Simulation summary

Within DFT-PBEsol, RhPt3Zn4 [P4/mmm] is found to have a lowest optical phonon at the zone centre (negative if imaginary) of 69.38 cm⁻¹.

Within DFT-PBEsol, Ca4As2BrI [R-3m] (+4.5% shear strain between [11-20] and [1-100]) is found to have a lowest optical phonon at the zone centre (negative if imaginary) of 41.11 cm⁻¹, a mean electronic relative permittivity of 6.431 and a long-wavelength refractive index (mean over directions) of 2.536.